Compound  Symmetry  Method  Modulus of elasticity in shear [GPa]  Young's modulus [GPa]
V2CS2  P-3m1  r2SCAN  42  101
Cu$_3$Fe$_3$Mg$_4$O$_{15}$Sb$_2$  P$\bar{6}$2m  r2SCAN+U  54  146
B3O3N  Cm  r2SCAN  45  111
AsPdSc  Pnma  r2SCAN+rVV10  63  163
MnFe3Al8  P42/mnm  PBEsol  111.7  270
NaCoH4  Imma  r2SCAN  29  74
Mn2MoF7  Cc  r2SCAN+U  18  50
Al$_4$CuFe$_3$  I4/mmm  r2SCAN  73  184
AlLa$_3$NiS$_7$  P6$_3$  r2SCAN  28  73
F$_6$FeKPd  I4/mmm  r2SCAN+U  31  83
Bi$_2$O$_6$U  P2$_1$/c  r2SCAN  44  109
MnCoGa6  Cmmm  r2SCAN  64  156